Calculated properties

| crystal | case | theory | remark | energy cost of deforming the surface to its adsorbed geometry [eV] | adsorbate distortion energy [eV] | interaction term of the adsorption energy, with adsorbate and surface in their deformed geometries [eV] | nonlocal correlation contribution to the adsorption energy (dispersion) [eV] |
|---|---|---|---|---|---|---|---|
| InMe3 adsorbed on amorphous SiO2 with 4.1 OH per nm² | coverage 0.69 per nm², intact | r2SCAN+rVV10 | one small patch, and a learned potential made the glass; the surface is metastable, as it has a lower form | 0.18 | 0.09 | -1.12 | -0.33 |